* CaPb<sub>4</sub>S<sub>5</sub>(001) surface [Immm], film 10.4 angstroms in thickness: LAK ionisation energy 4.53 eV
* Mo<sub>2</sub>SSe<sub>2</sub>Te, two-dimensional crystal: TASK (remark: doubtful) ionisation energy 5.46 eV
* Re2SSeTe2, sheet: r2SCAN ionisation energy 5.16 eV
* Cd<sub>4</sub>ZnSe<sub>2</sub>Te<sub>3</sub>(11-20) surface [R3m], film 6.6 angstroms in thickness: PBEsol ionisation energy 5.40 eV
* La<sub>3</sub>ScO<sub>6</sub>(010) surface [Amm2], film 9.3 angstroms in thickness: HSE12s+SOC ionisation energy 5.54 eV
* SnGe<sub>2</sub>(110) surface [Imma], 11.9 Å thick hydrogen-passivated film: r2SCAN ionisation energy 4.67 eV
* AlPSiS, two-dimensional crystal: PBEsol (remark: doubtful) ionisation energy 6.29 eV
* Mg<sub>2</sub>MnSe<sub>3</sub>(100) surface [Imm2], film 8.4 angstroms in thickness: HSE06 (remark: not the ground state) ionisation energy 6.36 eV
* Mg<sub>6</sub>SSe<sub>5</sub>(010) surface [C2/m], film 5.7 angstroms in thickness: SCAN ionisation energy 4.78 eV
* MgCu<sub>2</sub>Se<sub>2</sub>(11-20) surface [R-3m], film 11.7 angstroms in thickness: HSE06 ionisation energy 5.52 eV
* Zn<sub>5</sub>SeTe<sub>4</sub>(100) surface [I-4m2], film 4.2 angstroms in thickness: PBEsol ionisation energy 5.34 eV
* KCNS, (010) surface slab, approx. thickness 13 Å, Te instead of the outermost S: HSE06@PBE ionisation energy 6.09 eV
* Pb4CdS3Se2 [R3m], (11-20) surface, 6.2 Å film: EV93 (remark: doubtful: the cell's symmetry or starting geometry may have kept it from a lower structure) ionisation energy 4.27 eV
* KNaTl<sub>2</sub>O<sub>2</sub>(010) surface [Cm], film 5.3 angstroms in thickness: r2SCAN+D3(BJ)-ATM ionisation energy 3.43 eV
* potassium cuprate(III) [Cmcm], (100) facet, film 6.7 angstroms in thickness: HSEsol ionisation energy 5.12 eV
* IrSnS<sub>4</sub> [P2/m], two-dimensional crystal, 2L: r2SCAN+D3(BJ) ionisation energy 5.92 eV
* InGaAlP<sub>3</sub>(110) surface [Cmc2<sub>1</sub>], film 3.9 angstroms in thickness: HSE06 ionisation energy 6.19 eV
* Ag<sub>2</sub>CdSiTe<sub>4</sub>(100) surface [I-42m], film 9.4 angstroms in thickness: PBEsol ionisation energy 5.18 eV
* NiAlS2 [I-42d], (110) surface, 7.3 Å film: HSEsol (remark: doubtful: this k-mesh is coarse for a metal) ionisation energy 6.60 eV
* Pb3Sn2Se2Te3 [R3m], (11-20) surface, 6.6 Å film: r2SCAN ionisation energy 4.62 eV
* WSTe, neutral Te vacancy in a sheet, 48 atoms per supercell: r2SCAN+rVV10 (remark: doubtful) ionisation energy 5.90 eV
* Pt<sub>2</sub>PdSe<sub>6</sub> [P-31m], two-dimensional crystal, 2L: r2SCAN+rVV10 ionisation energy 5.22 eV
* In<sub>5</sub>N<sub>2</sub>P<sub>3</sub>(010) surface [Cm], film 7.8 angstroms in thickness: r2SCAN+D4 ionisation energy 5.42 eV
* BiAs3Se6 [P21/m], (100) surface, 21.9 Å film: EV93 ionisation energy 4.81 eV